First-principles data

columbite-type SnO$_{2}$ by DFT-PBEsol -> minimum optical phonon frequency ω$_{min}$ at the Γ point (imaginary modes negative) 135.7 cm⁻¹
lead gallium telluride (PbGa$_{2}$Te$_{4}$) (space group Cccm, No. 66) by DFT (LDA) -> heat of formation -0.3 eV per atom
ordered Zr$_{2}$PSe$_{1.5}$S$_{0.5}$ (space group Pm, No. 6), -0.75% [100] uniaxial strain by rVV10 -> atomic volume 22 A^3/atom
sodium lutetium oxide (Na$_{3}$LuO$_{3}$) (space group Pm$\bar{3}$m, No. 221) by OFR2 -> average electron effective mass 0.34 m_e
Ca-La-Ce-Zn compound CaLaCeZn (space group I4/mmm, No. 139) by PET-OMat-S (machine-learned potential) -> arithmetic mean of the Voigt and Reuss shear moduli 16.39 GPa, Hill Young's modulus E$_{H}$ 41.11 GPa, C$_{11}$ 58.41 GPa, C$_{12}$ 12.25 GPa, C$_{13}$ 20.18 GPa, C$_{33}$ 33.49 GPa
calcium magnesium selenide (Ca$_{2}$MgSe$_{3}$) (space group P$\bar{3}$m1, No. 164) by SCAN+rVV10 -> harmonic mean of the directional hole effective masses 0.440 m_e
BaMn2SbAs (space group I4mm) by v2-sregTM (remark: not the ground state) -> theoretical E$_{gap}$ 0.0 eV
chromium nitride (Cr$_{8}$N) (space group Fm$\bar{3}$m, No. 225) by MACE-MPA-0 (machine-learned potential) (remark: doubtful: the cell is unstable against strain in DFT) -> C$_{11}$ 124.4 GPa, C$_{12}$ 183.5 GPa, C$_{44}$ 48.77 GPa
Mg$_{2}$Zr$_{2}$Au$_{2}$AgZn (space group P$\bar{4}$m2, No. 115) by DFT-HSE06 -> atomic volume 18 A^3/atom
ordered InP$_{0.25}$As$_{0.25}$Sb$_{0.5}$ (space group Cm, No. 8) by r²SCAN+SOC -> atomic volume 31 A^3/atom
Ga$_{3}$AlNAs$_{3}$ (space group Pmm2, No. 25) by DFT-r2SCAN -> N(E) within ~0.2 eV of E$_{F}$ 0.021 states/eV per atom
chalcopyrite CuGaSe$_{2}$, pressurized to 4 GPa by MS1 -> theoretical minimum direct band gap 0.636 eV; vs lab value: CuGaSe2 (chalcopyrite, I-42d) at ambient pressure: band gap 1.65 eV